Calculated properties

| Crystal | Space group | Functional | net spin moment [μB/atom] |
|---|---|---|---|
| FeIn3 | P42/mnm, no. 136 | r2SCAN | 0.50 |
| MnRuZr2 | P4/mmm, no. 123 | r2SCAN | 0.00 |
| BaBiCr2O8 | C2/m, no. 12 | r²SCAN+U | 0.08 |
| MoPt7 | I4/mmm, no. 139 | r2SCAN | 0.12 |
| FeSbTi2 | P21/m, no. 11 | r2SCAN | 0.00 |
| Sc3FeC4 | Immm | r2SCAN | 0.06 |
| Eu3N6Ta2 | I4/mmm, no. 139 | r2SCAN | 1.73 |
| Pt3Ru2V3 | Immm, no. 71 | r2SCAN | 0.00 |
| MnP3Pt7Y2 | I-4m2, no. 119 | r2SCAN | 0.00 |
| Cu3LaMn4O12 | Im-3, no. 204 | r²SCAN+U | 0.50 |
| C12H16Cl2CuN4O8 | P-1, no. 2 | r²SCAN+rVV10 | 0.02 |
| Sc5MgZr2 | P-1 | r2SCAN | 0.00 |
| CuF8Na2Rh | P-1, no. 2 | r2SCAN | 0.00 |
| CeKPb2Se4 | P2/m, no. 10 | r²SCAN+rVV10 | 0.00 |
| α-AgCuO4P | - | r2SCAN | 0.00 |
| TiPt5Zn4 | P4/mmm | r2SCAN | 0.00 |